First-principles data

Within PET-OMAD-S (machine-learned potential), half-Heusler LiMgBi [F-43m] (remark: without LO-TO splitting) is found to have a highest zone-center phonon frequency of 251 cm⁻¹.
Within r2SCAN, Hf3SiO8 [P-43m] (remark: without LO-TO splitting) is found to have a highest zone-center phonon frequency of 836 cm⁻¹.
Within MACE-MPA-0 (machine-learned potential), CoGeN2 [P63/mmc] (remark: doubtful: it relaxed to a cell whose proportions differ from the given one's by over 8%; without LO-TO splitting) is found to have a highest zone-center phonon frequency of 487 cm⁻¹.
Within HSE06+D3(BJ), HfSn2Se6 [R-3] (pressurized to 2 GPa) (remark: without LO-TO splitting) is found to have a highest zone-center phonon frequency of 256 cm⁻¹.
Within MACE-MPA-0 (machine-learned potential), CdSbP [C2] (+1% [100] uniaxial strain) (remark: without LO-TO splitting) is found to have a highest zone-center phonon frequency of 351 cm⁻¹.
Within PET-OMat-S (machine-learned potential), Cu6MgAl [Fm-3m] (remark: without LO-TO splitting) is found to have a highest zone-center phonon frequency of 321 cm⁻¹.
GeSi5C5Sn [P3m1] ((0001) biaxial strain, ε_∥ = +1.6%, ε_⊥ = 0) was studied in PBEsol (remark: without LO-TO splitting), where its highest zone-center phonon frequency equals 843 cm⁻¹.
VPt2Ni2 [C2/m] was studied in SevenNet-0 (machine-learned potential) (remark: doubtful: it relaxed to a cell whose proportions differ from the given one's by over 8%; without LO-TO splitting), where its highest zone-center phonon frequency equals 237 cm⁻¹.
Within PET-OMat-S (machine-learned potential), Cd2HgSeTe2 [Cm] (remark: without LO-TO splitting) is found to have a highest zone-center phonon frequency of 162 cm⁻¹.
Within r2SCAN, CrB-type TaB (remark: without LO-TO splitting) is found to have a highest zone-center phonon frequency of 606 cm⁻¹.
Within PBEsol, Pt3Ni2Cd [P4/mmm] (remark: without LO-TO splitting) is found to have a highest zone-center phonon frequency of 243 cm⁻¹.
Within PET-OMAD-S (machine-learned potential), Y2Sc2CSb2 [I4/mmm] (remark: without LO-TO splitting) is found to have a highest zone-center phonon frequency of 498 cm⁻¹.
Pb2VO4 [I4/mmm] (on the lattice of Ba2VO4) was studied in PET-OMat-S (machine-learned potential) (remark: without LO-TO splitting), where its highest zone-center phonon frequency equals 541 cm⁻¹.
Within PBEsol, TaZrC [P3m1] (remark: without LO-TO splitting) is found to have a highest zone-center phonon frequency of 609 cm⁻¹.
Within HSE06, WCo [Pmma] (+1.5% equibiaxial strain in (001)) (remark: without LO-TO splitting) is found to have a highest zone-center phonon frequency of 262 cm⁻¹.
Mo6GaSb [Pm-3] was studied in PBEsol (remark: without LO-TO splitting), where its highest zone-center phonon frequency equals 254 cm⁻¹.
Within PBEsol, cubic perovskite CaNbO3 (remark: without LO-TO splitting) is found to have a highest zone-center phonon frequency of 659 cm⁻¹.
Within PBEsol, Ga5AlN2P4 [P3m1] (remark: without LO-TO splitting) is found to have a highest zone-center phonon frequency of 616 cm⁻¹.
Within optPBE-vdW, BeCdSeTe [Pmm2] (+1% equibiaxial strain in (100)) (remark: without LO-TO splitting) is found to have a highest zone-center phonon frequency of 438 cm⁻¹.
Tl2Ga3P3S3 [Pm] (using the Tl2In3P3S3 cell parameters) was studied in PET-OMAD-S+D3(BJ) (machine-learned potential) (remark: without LO-TO splitting), where its highest zone-center phonon frequency equals 362 cm⁻¹.
Within PBEsol, RhAl3S6 [R-3] (remark: without LO-TO splitting) is found to have a highest zone-center phonon frequency of 398 cm⁻¹.
Within PBEsol, Co2FeAl [Fm-3m] (-2% equibiaxial strain in (001)) (remark: without LO-TO splitting) is found to have a highest zone-center phonon frequency of 373 cm⁻¹.
Mg2PbHg3Se3Te3 [Cm] was studied in HSE06 (remark: without LO-TO splitting), where its highest zone-center phonon frequency equals 270 cm⁻¹.
In4GaAl3As8 [P-4m2] was studied in r2SCAN (remark: without LO-TO splitting), where its highest zone-center phonon frequency equals 369 cm⁻¹.
Within HSE06, Ti2NP [P63/mmc] (remark: without LO-TO splitting) is found to have a highest zone-center phonon frequency of 555 cm⁻¹.
CaLaIn4 [Imm2] was studied in HSE06 (remark: without LO-TO splitting), where its highest zone-center phonon frequency equals 164 cm⁻¹.
ZrSi2C3 [Imm2] (-3% [010] uniaxial strain) was studied in PET-OMAD-S (machine-learned potential) (remark: without LO-TO splitting), where its highest zone-center phonon frequency equals 766 cm⁻¹.
Within optB86b-vdW, B2 TiCu [Pm-3m] (on the lattice of TiRu) (remark: without LO-TO splitting) is found to have a highest zone-center phonon frequency of 202 cm⁻¹.
Within PBEsol, B7As2Sb5 [R3m] (remark: without LO-TO splitting) is found to have a highest zone-center phonon frequency of 664 cm⁻¹.
Ti3NiPd2Ge3 [Amm2] (+4.5% [100] uniaxial strain) was studied in PBEsol (remark: without LO-TO splitting), where its highest zone-center phonon frequency equals 280 cm⁻¹.
LaPtNiZn [R3m] was studied in PET-OMat-S (machine-learned potential) (remark: without LO-TO splitting), where its highest zone-center phonon frequency equals 217 cm⁻¹.
Within PBEsol, Ra2AsI [R-3m] (remark: without LO-TO splitting) is found to have a highest zone-center phonon frequency of 127 cm⁻¹.